Simulation summary

Within r²SCAN+rVV10, the reaction O-Sb(OEt)2* → O-Sb(OH)(OEt)* + CH2=CH2 (alkene elimination; following O-H* + Sb(OEt)3 → O-Sb(OEt)2* + EtOH; the grafted Sb is bonded to one O of the surface) on alpha-cristobalite SiO$_2$ (101) surface, single silanol coverage 4.9 /nm² (1.63 nm² surface cell) is found to have a ΔZPE‡ of -0.19 eV and a ΔE$_{ZPE}$ of the reaction, with the products at infinite separation of -0.16 eV.
Within r²SCAN on HSE06 geometries, the N-Se pair (N$_{\mathrm{As}}$–Se$_{\mathrm{As}}$) in ZB gallium monoarsenide (charge 0, spin 1/2, about Cs symmetry, nucleus: N with 4 Ga at 2.04 to 2.07 Å, part of the defect, 2.04 Å from the atom with the most spin) (remark: this charge is never the stable one; the cell is far too small for this state; in a test radical the isotropic part was over 25% off the all-electron value) is found to have a ¹⁴N Fermi contact hyperfine constant of 136 MHz and a ¹⁴N anisotropic hyperfine constant b (A∥ = a + 2b) of 0.43 MHz.
Within r²SCAN ΔSCF on r²SCAN+rVV10 geometries, an F atom (bonded to Mo; one of 5 alike) of intact adsorbed MoF6 on β-Si3N4(0001) with 6.0 OH and 6.0 NH per nm² (coverage 0.67 per nm²) (remark: its lab check passed, but had no case like this; the surface is metastable, as it has a lower form; a bond of the surface opens; less sure, as electrons probably drifted into a level that the hole pulls down) is found to have a F 1s core-level binding energy (CLBE, from the surface's pre-adsorption vacuum level, aligned to one measured peak) of 690.10 eV.
gaseous BH(NMe2) (name: (dimethylamido)hydridoboron) was studied in binary-encounter-Bethe (BEB) theory on G0W0 levels//ωB97X-D3(BJ) (remark: not checked against measurements), where its ⟨σ$_{ion}$ v⟩ for Maxwellian electrons at kT_e = 2 eV equals 4.4e-16 m³/s, its ⟨σ$_{ion}$ v⟩ for Maxwellian electrons at kT_e = 3 eV equals 2.7e-15 m³/s, its ⟨σ$_{ion}$ v⟩ for Maxwellian electrons at kT_e = 5 eV equals 1.5e-14 m³/s and its ⟨σ$_{ion}$ v⟩ for Maxwellian electrons at kT_e = 10 eV equals 7.6e-14 m³/s.
Within r²SCAN on r²SCAN+rVV10 geometries, a surface Ge atom (bonded to 3 Ge, and to Al of the adsorbate; 0.3 Å below the adsorbate-free surface's top heavy atom) beside intact adsorbed AlCl3 on bare Ge(100), with buckled dimers (p(2×2)) (coverage 0.78 per nm²) is found to have a ground-state QTAIM charge of Ge of -0.43 e and a final-state Bader charge of Ge, including the core-hole charge of -0.66 e.
Within harmonic transition-state theory on RPBE//rev-vdW-DF2, the reaction Rh(EtCp)* + H* → Rh* + EtCpH* on Rh(100) (EtCpH: 1-ethylcyclopentadiene) (remark: the path may rise further; only an estimate, as no saddle converged) is found to have a base-10 logarithm of the per-site forward rate constant in s⁻¹ at 200 °C and unit coverages of -14.9, a base-10 logarithm of the per-site forward rate constant in s⁻¹ at 300 °C and unit coverages of -10.4, a base-10 logarithm of the per-site forward rate constant in s⁻¹ at 400 °C and unit coverages of -7.2 and a base-10 logarithm of the per-site reverse rate constant in s⁻¹ at 300 °C and unit coverages of -0.1.
Within DD-RSH-CAM, a C-for-O substitution (C$_{\mathrm{O}}$) in α-aluminium oxide is found to have a minimum C–O interatomic distance in charge state +6 of 1.14 Å, an off-center displacement of C (charge state +6) of 2.13 Å, a minimum C–O interatomic distance in charge state +5 of 1.23 Å and an off-center displacement of C (charge state +5) of 1.71 Å.
Within DFT-HSE06, Fe on Mg's site in MgZnSe2 (P-4m2) (an ordered alloy) (remark: this method missed its lab check) is found to have a highest stable charge state of 1 e and a minimum stable charge state of 0.00 e.
diamond (Fd-3m) with As_C defects at a concentration of 1.4×10²¹ cm⁻³ (site fraction 0.781%) (neutral dopants arranged periodically, fixed undoped r2SCAN cell, without spin-orbit interaction) was studied in TASK on r²SCAN geometries (remark: not checked against measurements), where its Fermi-surface band velocity as a fraction of the undoped band's, corrected for folding by the dopant superlattice equals 1, its Fermi-surface spectral weight of the unfolded band equals 87 %, its As contribution to the band at the Fermi level equals 6.7 % and its replaced-atom character of the undoped band at the Fermi surface equals 0.8 %.
Within PBE0-D3(BJ)//ωB97X-D3(BJ), the gas-phase abstraction reaction between Ir(Me-amd)(CO)$_2$ and hydrogen atoms producing Ir(CH$_3$NC(CH$_2$)NCH$_3$)(CO)$_2$ plus H$_2$ (Me-amd: N,N'-dimethylacetamidinate) (remark: the same calculation in ωB97M-V missed its lab check on activation energies) is found to have an enthalpic barrier at 298 K from infinitely separated reactants along the doublet reaction path of 18.1 kJ/mol.
CH$_3$C(O)O* + O* → CH$_2$C(O)O* + OH* on Pt(111) was studied in rev-vdW-DF2, where its C–H distance in the transition state, breaking bond equals 1.53 Å, its r(H···O) of the newly forming bond in the transition structure equals 1.14 Å, its ν$_{imag}$ of the transition state (magnitude, slab frozen) equals 982 cm-1, its net atomic Bader charges summed over the adsorbate in the transition state equals -1.08 e and its zero-point vibrational energy correction to the forward reaction barrier equals -0.17 eV.
The band of the symmetric Mo-O stretch of O bonded to In and Mo (one mode per cell) at the reacting site after the step MoO2Cl2 → MoO2Cl* + Cl* on uncovered InP(110) (cell area 1.5 nm²) was studied in r²SCAN+rVV10 (remark: the product may have lower forms), where its d$_{avg}$ of the bonds involved in the stretching mode equals 1.722 Å and its bond-parallel Cartesian force constant k$_∥$ between the two bonded atoms equals 39.3 eV/Å².
fluorine interstitial (F_i) in amorphous In$_2$O$_3$ was studied in HSE06 (relaxed in HSE06) (remark: a learned potential made the glass; not checked against measurements; a lower hop is often missed; one hop doesn't show how mobile it is), where its spread (standard deviation) across sites of the lowest one-hop diffusion barrier of F, charge -1 equals 0.38 eV.
Within HSE06 on r²SCAN geometries, an O atom (bonded to 4 In; 2.97 Å from the defect) at an O vacancy holding two H (charge +2; as one H on metal and a hydroxyl; the missing O was bonded to 2 In and 1 Ga; nearest metals Ga at 1.9 Å, In at 2.2 Å, In at 2.2 Å, In at 3.4 Å and In at 3.7 Å) in amorphous In-Ga oxide (In:Ga = 2:1) (remark: such values missed their lab check; a learned potential made the glass) is found to have a ¹⁷O quadrupolar coupling constant C_Q of -1.90 MHz.
Within ωB97M-V//ωB97X-D3(BJ), a ligand-transfer intermediate in the gas-phase reaction VOCl$_3$ + AlI$_3$ → VOCl$_2$I + AlClI$_2$ (singlet state, after bond formation but before bond cleavage) (remark: not checked against measurements) is found to have a ΔH(298 K) relative to separated reactants of -40.5 kJ/mol.
Within DD-RSH-CAM, a Zn-for-Nb substitution (Zn$_{\mathrm{Nb}}$) in B-niobia is found to have a minimum Zn–O interatomic distance in charge state +3 of 1.87 Å, an off-center displacement of Zn (charge state +3) of 1.29 Å, a minimum Zn–O interatomic distance in charge state +2 of 1.89 Å, an off-center displacement of Zn (charge state +2) of 0.84 Å, a minimum Zn–O interatomic distance in charge state +1 of 2.00 Å and an off-center displacement of Zn (charge state +1) of 0.40 Å.
Within LAK on r²SCAN geometries, a Ga atom (bonded to 6 O at 1.89 to 2.17 Å) in a-InGaO (In:Ga = 1:5) (melt-quench model no. 3, without defects) (remark: such values missed their lab check; a learned potential made the glass) is found to have a ⁷¹Ga C_Q of -17.6 MHz.
Within r²SCAN+rVV10//rev-vdW-DF2, the reaction ScCl3* + SiCl3* → ScCl2* + SiCl4* on Sc/Si-terminated ScSi(010) (axes c < a < b) (remark: the same calculation in rev-vdW-DF2 missed its lab check; only an estimate, as no saddle converged; a reactant or product has no intact minimum; further bonds break past the saddle) is found to have an activation energy E$_a$ (reference: reactants adsorbed separately) of 4.35 eV.
Within rev-vdW-DF2, the reaction Zr(N(CH3)2)3Cp(g) + 2 [AlI3]2(g) + 13/2 H2(g) → ZrAl3(s) + AlHI2(g) + 3 CH3NCH2(g) + 5/2 C2H4(g) + 10 HI(g) (remark: this method missed its lab check, putting depositions too far uphill) is found to have a reaction energy from total electronic energies of 15.53 eV, a reaction free energy at 200 °C with each gas at 1 bar of 9.52 eV, a reaction free energy at 300 °C with each gas at 1 bar of 8.39 eV and a reaction free energy at 400 °C with each gas at 1 bar of 7.27 eV.
outward diffusion of S at the Al-terminated γ-TiAl(110) surface (indices of the four-atom cell, 1.5 S atoms/nm², from its most stable site 2.15 to 5 Å deep to that up to 2.15 Å deep) was studied in RPBE on rescaled rev-vdW-DF2 geometries (remark: not checked against measurements; metastable, as a structure with a displaced host atom lies lower), where its overall classical barrier height (ZPE excluded) equals 1.70 eV.
the gas-phase protolysis MoHCp2I + HI → MoCp2I2 + H2 was studied in PW6B95-D3(BJ)//ωB97X-D3(BJ) (remark: the same calculation in ωB97M-V missed its lab check on activation energies), where its Δ‡H at 298 K (singlet PES, referenced to separated reactants) equals 81.3 kJ/mol.
Within DD-r²SCAN + one-dimensional multiphonon theory with HSE06 coupling, Nb on Hf's site next to interstitial H in monoclinic HfO2 (P21/c) (net spin 1 μB at charge +1 and 0 μB at charge 0, in a metastable form at charge +1) (remark: a lower electronic state was found; one vibration describes it poorly; the host also self-traps holes; such values missed their lab check badly, and real capture can be far faster) is found to have a σ$_p$ (direct multiphonon, 300 K, q = 0) of 7.8e-19 cm².
Within PBEsol ΔSCF on HSE06 geometries, a Ge atom (bonded to 3 Ge at 2.53 to 2.64 Å; 0.0 Å from the defect's centre; 0.5 Å into the Ge from the interface) at a Ge dangling bond (backed by three Ge) (charge -1; 0.5 Å into the Ge from the interface) in a stack of crystalline Ge(001) with a nitrided GeO$_2$ overlayer (remark: atoms' shifts narrowly missed their lab check; one small model of the interface) is found to have a Ge 2p binding energy shift with respect to the average in the interior of defect-free germanium of -0.81 eV, an initial-state part of ΔE$_B$(Ge 2p) w.r.t. the mean E$_B$ of interior sites in the Ge with the defect absent of -0.83 eV and a final-state relaxation part of the Ge 2p chemical shift vs. the average line inside defect-free germanium of 0.02 eV.
Within LAK on r²SCAN geometries, a Zn atom (bonded to 4 O; 3.90 Å from the defect) at interstitial H (charge -1; as a hydroxyl; nearest metals Zn at 2.4 Å, Zn at 2.4 Å, Zn at 2.7 Å, Zn at 2.7 Å and Zn at 3.0 Å) in amorphous In-Zn oxide (In:Zn = 1:5) (remark: such values missed their lab check; a learned potential made the glass; it may ionize in a larger cell; metals trap two of the electrons, and in HSE06 such forms are almost never as stable as charge +1; includes a lasting rearrangement of the glass) is found to have a C_Q (e²qQ/h) of ⁶⁷Zn of 19.8 MHz.
Within DFT (LDA), an antiparallel bilayer of CdI2-type ZnBr2 on GaSe midway between AbbA BaC and AbbA CbA stacking (atomic planes listed from the bottom, A/B/C for anions, layers strained to share one in-plane unit cell) (remark: not checked against measurements) is found to have a sliding energy relative to the AbbA BaC registry of 11.81 meV per unit cell, a d$_{int}$ (distance between the layers' facing atomic planes) of 3.259 Å and an electrostatic potential difference (vacuum above minus vacuum below) of 83.0 mV.
An O atom (bonded to 3 In and 1 Ga; 2.83 Å from the defect) at an O vacancy (charge +2; the missing O was bonded to 2 In, 1 Ga and 1 Zn; nearest metals Ga at 1.6 Å, Zn at 2.1 Å, In at 2.6 Å, In at 2.8 Å and Zn at 3.4 Å) in amorphous In-Ga-Zn oxide (In:Ga:Zn = 2:1:2) was studied in HSE06 on r²SCAN geometries (remark: such values missed their lab check; a learned potential made the glass), where its ¹⁷O quadrupolar coupling constant C_Q equals -1.01 MHz.
Within r²SCAN with HSE06 band edges, Gd on Nb's site in ferroelectric LiNbO3 (R3c) (in the growth that favours it most, with chemical potentials relative to the elements of -8.47 eV for Gd and -7.72 eV for Nb) (remark: the guest's 4f shell is frozen; not checked against measurements) is found to have a defect formation energy at mid-gap of 2.36 eV.
Within HSE06 on r²SCAN+rVV10 geometries, N-substituted 2H-MoTe$_2$ (P63/mmc, 6.25% of the Te sublattice, 1.6×10²¹ dopants/cm³) (layered bulk, periodic dopants (q = 0), undoped r2SCAN+rVV10 cell, w/o SOC) (remark: not checked against measurements) is found to have a calculated mean energy of the second-lowest impurity band in the gap relative to the VBM of 1.51 eV, a calculated lower edge of the second-lowest in-gap impurity band relative to the valence band maximum of 1.10 eV, a calculated top of the second-lowest impurity band in the gap above the valence band edge of 1.64 eV, a filling fraction of the second-lowest in-gap impurity band of 0.0 %, a N-projected weight of the second-lowest impurity band within the bandgap of 0.0 % and a fraction on the neighbours of N of the second-lowest impurity band in the gap of 79 %.
He at a vacancy trap on the Si sublattice of cobalt monosilicide (P2$_1$3) (7 Co and 6 Si around He, counting the energy to form the vacancy, He dissolved from its own gas, removed Si placed in a pure Si reservoir) was studied in DFT-r2SCAN (remark: not checked against measurements), where its heat of solution without zero-point correction equals 4.80 eV and its ZPE-corrected solution energy equals 4.90 eV.
An O atom (bonded to S) of intact adsorbed MeSO3H on OH-terminated m-ZrO$_2$($\bar{1}$11) (4.5 bridging OH nm⁻²) (adsorbed at an areal density of 0.75/nm²) was studied in r²SCAN ΔSCF on r²SCAN+rVV10 geometries (remark: not checked against measurements; at best metastable, as a reacted form is lower; a bond of the surface opens), where its core-level O 1s binding-energy shift (relative to O bonded to S in gaseous MeSO3H, 1.43 Å from its heavy neighbour) equals -1.51 eV, its initial-state part of the O 1s shift (relative to O bonded to S in gaseous MeSO3H, 1.43 Å from its heavy neighbour) equals -0.31 eV and its final-state (screening) part of the O 1s shift (relative to O bonded to S in gaseous MeSO3H, 1.43 Å from its heavy neighbour) equals -1.20 eV.
Within DD-RSH-CAM, a Co-for-Sb substitution (Co$_{\mathrm{Sb}}$) in rhombohedral antimony tritelluride (remark: a further charge may be stable; this method missed its lab check) is found to have a highest stable charge state of 0.00 e and a minimum stable charge state of -1 e.
an extra Ni atom in amorphous La2O3 (charge +2, mean over cells) was studied in DFT-r2SCAN (remark: a learned potential made the glass), where its atoms-in-molecules charge of Ni in the pre-migration state equals 1.05 e, its total magnetic moment in the initial state of migration equals 1.3 μ_B, its closest-atom distance from Ni at the starting site for migration equals 1.89 Å and its lattice strain energy of the amorphous network before the migration jump equals 2.31 eV.